Crystal	Functional	Remark	Electron Schottky barrier [eV]	Hole Schottky barrier [eV]
interface between NbAu2 and 6H-SiC(0001)	r2SCAN with HSE06 band edges	this method failed its lab check	1.22	1.69